Simulation summary

## tetragonal La4Cu3O4S4(001) surface (#121)
r²SCAN results
surface energy: 0.85 J/m²

## rhombohedral Li2Pr2Cu15(10-11) surface (#166)
r²SCAN results
surface energy: 1.28 J/m²

## tetragonal SrSn3Te4(110) surface (#123)
r2SCAN+rVV10 results
surface energy: 0.34 J/m²

## cubic SrLa2O4(100) surface (#227)
r²SCAN results
surface energy: 0.83 J/m²

## orthorhombic Cs2WO4(011) surface (#62)
r2SCAN+rVV10 results
surface energy: 0.36 J/m²

## rhombohedral YNi3(01-12) surface (#166)
r²SCAN results
surface energy: 1.82 J/m²

## monoclinic InNb3O9(130) surface (#14)
r2SCAN+rVV10 results
surface energy: 1.16 J/m²

## AgO (P21/c), (111) surface
r²SCAN results
surface energy: 0.82 J/m²

## monoclinic Hg2CdTe3(010) surface (#9)
r2SCAN+rVV10 results
remark: perhaps lowered by a distortion
surface energy: 0.31 J/m²

## La2NiOsO6 (R-3), (10-11) surface
r²SCAN results
surface energy: 1.30 J/m²

## monoclinic La2C2Se(31-1) surface (#15)
r²SCAN results
surface energy: 0.61 J/m²

## hexagonal Fe3InSi2(21-31) surface (#191)
r²SCAN results
surface energy: 1.60 J/m²